Computed values

r2SCAN meta-GGA predicts that triclinic Te2Se [P1, triclinic] (remark: doubtful: it includes the strain energy of another functional's geometry) has a mixing energy relative to Te and Se in the P3121 structure of -17.95 meV per atom.

DFT (PBEsol) predicts that triclinic TeSe2 [P1, triclinic] has a mixing energy relative to Te and Se in the P3121 structure of -23.41 meV per atom.

DFT (PBE) gives Te5Se [P1] a mixing energy relative to Te and Se in the P3121 structure of -1.170 meV per atom.